Computed values

- AuBeAl (space group F-43m): r²SCAN net magnetic moment 0.00 μB per atom
- AlCr2Ta3O12 (space group I4_1md): r2SCAN+U net magnetic moment 0.00 μB per atom
- Li4CoTiO6 (space group C2/m): r2SCAN+U net magnetic moment 0.00 μB per atom
- Cs2NiO3 (space group P-1): r2SCAN+U net magnetic moment 0.67 μB per atom
- TiNi2Zn (space group Fm-3m): r²SCAN net magnetic moment 0.00 μB per atom
- RbSnAs (space group P6_3mc): GGA-PBE net magnetic moment 0.00 μB per atom
- RaAl2Se4 (space group C2): HSEsol net magnetic moment 0.00 μB per atom
- Li2AlBO4 (space group Pmn21): r²SCAN net magnetic moment 0.00 μB per atom
- TaVW (space group I4mm): r²SCAN net magnetic moment 0.00 μB per atom
- K3Ca2La3S8 (space group R-3m): r²SCAN net magnetic moment 0.00 μB per atom
- MnFeO3(OH) (space group Pm): r2SCAN+rVV10 net magnetic moment 0.29 μB per atom
- Tc3P (space group I-4): r²SCAN net magnetic moment 0.00 μB per atom
- WCoB (space group P-62m): r²SCAN net magnetic moment 0.00 μB per atom
- ScCoAs (space group Pnma): r²SCAN net magnetic moment 0.32 μB per atom
- Mn2Cu3ZnAl2 (space group P-4m2): r²SCAN net magnetic moment 0.96 μB per atom
- GaCrF6 (space group R-3): r2SCAN+U net magnetic moment 0.38 μB per atom